DFT results

1. CaZn2AlSi (I-4m2), (100) surface, 6.0 Å film: HSE06 (remark: doubtful: it includes the strain energy of another functional's geometry) surface energy 0.97 J/m²
2. orthorhombic MgCdS2(010) (Pmc21), 14.1 Å film: LDA (remark: doubtful: it includes the strain energy of another functional's geometry) surface energy 0.50 J/m²
3. hexagonal Cu3Ge (copper germanide) (P63/mmc), (10-11) surface plane, 12.2 Å film: r2SCAN surface energy 1.33 J/m²
4. tetragonal GaSb (gallium antimonide) (P42/mnm), (001) surface plane, 8.7 Å film: vdW-DF2 (remark: doubtful: it includes the strain energy of another functional's geometry) surface energy 0.34 J/m²
5. orthorhombic Sr2HfS4(100) (Pbam), 10.9 Å film: PET-MAD-S 1.6 (machine-learned potential) surface energy 0.97 J/m²
6. SrAg2GeSi (I4mm), (100) surface, 4.4 Å film: HSE06 (remark: doubtful: it includes the strain energy of another functional's geometry) surface energy 0.93 J/m²
7. monoclinic Ag2Sn3Se8(110) (C2/m), 13.0 Å film: HISS (remark: doubtful: it includes the strain energy of another functional's geometry) surface energy -0.28 J/m²
8. monoclinic Ga2S2Te(010) (Cc), 13.9 Å film: r2SCAN surface energy 0.58 J/m²